First-principles data

With transition-state theory on optB88-vdW//r2SCAN+rVV10 (no better than guessing on published processes), we obtain for the initial uptake of tetrakis(dimethylamido)hafnium after the inhibitor (diethylamino)trimethylsilane (100 Pa; a layer with a one-molecule gap in each cell wherever it stays) on clean W(110) vs. a-Si₃N₄ bearing 4.3 NH₂/nm² and 4.3 NH/nm² (precursor partial pressure 10 Pa) (remark: r2SCAN+rVV10 missed its lab check on sticking probabilities; first steps on ideal surfaces, not a film's selectivity; one patch of a glass that a learned potential made; the slab has a lower form; this approach missed its lab check on selectivity; uptake on W(110) may be too high) an orders of magnitude by which uptake on W(110) is faster than on Si₃N₄ at 150 °C of 0.3, an orders of magnitude by which uptake on W(110) is faster than on Si₃N₄ at 250 °C of 1.9 and an orders of magnitude by which uptake on W(110) is faster than on Si₃N₄ at 350 °C of 3.2.